Within hybrid DFT (HSE06), ZrO2:Bi (18.8 cat%) in the monoclinic P21/c phase with compensating V_O on 4.69% of sites (σ = 0, single SQS configuration, Zr26Bi6O61) (remark: not checked against measurements) is found to have a computed band gap (counting any defect levels) of 3.33 eV. polar orthorhombic ZrO2 (space group 29) with cation-site Ca at 3.12% and compensating O vacancies on 1.56% of the O sublattice (uniform cation-plane-crossing switching path through Pbcm (oxygen crosses), (001) film, ε_biax = -3%, one quasirandom Zr31CaO63 cell) was studied in HSE06 on r2SCAN+rVV10 geometries, where its computed band gap (at the transition state) equals 4.75 eV. Within r2SCAN+rVV10, polar orthorhombic HfO2 (space group 29) with cation-site B at 12.5% and compensating O vacancies on 3.12% of the O sublattice (σ = 0, single SQS configuration, Hf28B4O62) (remark: not checked against measurements) is found to have a computed band gap (counting any defect levels) of 4.32 eV. Ga-doped layered hexagonal Al0.67Sc0.33N (8.33% of cation sites, layers held flat) (Al28Sc16Ga4N48 SQS supercell, one configuration, coherent with wurtzite (0001) at +1% biaxial strain) was studied in HSE06 on r2SCAN+rVV10 geometries (remark: this method missed its lab check), where its computed band gap (counting any defect levels) equals 2.65 eV. Within DFT (PBEsol), NaCl-type AlN with 25% Zn and 25% Si substitution on the cation sublattice (σ = 0, single SQS configuration, Al24Zn12Si12N48) (remark: the same calculation in HSE06 missed its lab check) is found to have a computed band gap (counting any defect levels) of 2.26 eV. Within HSE06 on r2SCAN+rVV10 geometries, Hf0.5Zr0.5O2:Sc (6.25 cat%) in the monoclinic P21/c phase with compensating V_O on 1.56% of sites (in-plane cell vectors of the polar phase's (111) plane scaled by -1% biaxial strain, own orientation of lowest energy, one special quasi-random Hf15Zr15Sc2O63 cell) (remark: not checked against measurements; the monoclinic phase is strongly distorted) is found to have a computed band gap (counting any defect levels) of 5.34 eV. HfO2:(In,Ta) in the polar Pca2₁ phase, on 6.25% and 6.25% of cation sites respectively (σ = 0, single SQS configuration, Hf28In2Ta2O64) was studied in HSE06 on r2SCAN+rVV10 geometries (remark: not checked against measurements), where its computed band gap (counting any defect levels) equals 5.40 eV. Within HSE06 on r2SCAN+rVV10 geometries, oxygen-deficient ferroelectric o-phase Hf0.75Zr0.25O2 (Pca2_1), uncompensated, O-site vacancy fraction 1.56% (σ = 0, Hf24Zr8O63 SQS (one configuration), homogeneous P reversal through P4_2/nmc) is found to have a computed band gap (at the transition state) of 2.35 eV. Within HSE06 on r2SCAN+rVV10 geometries, AlN (wurtzite), Mg content 25% and Ta content 12.5% of cation sites (stress-free, one Al30Mg12Ta6N48 SQS, most favourable unconstrained ferroelectric reversal path identified in a cell of 48 f.u.) is found to have a computed band gap (at the transition state) of 2.31 eV. Within HSE06 on r2SCAN+rVV10 geometries, polar orthorhombic (Pca21) Hf0.5Zr0.5O2 ((101) film at -1% biaxial strain, one quasi-random Hf16Zr16O64 cell) (remark: not checked against measurements) is found to have a computed band gap of 5.74 eV. Within HSE06 on r2SCAN+rVV10 geometries, wurtzite AlN with Gd on 8.33% of the cation sites ((0001) film at 0% biaxial strain, one quasi-random Al44Gd4N48 cell, lowest unconstrained path found for polarization reversal in 48 formula units) (remark: 4f levels left out) is found to have a computed band gap (at the transition state) of 4.39 eV. Within HSE06 on r2SCAN+rVV10 geometries, w-GaN:La with La at 16.7% of cation sites ((0001) growth plane, -3% biaxial strain, disorder represented by a single quasi-random Ga40La8N48 supercell) (remark: this method missed its lab check) is found to have a computed band gap (counting any defect levels) of 2.52 eV.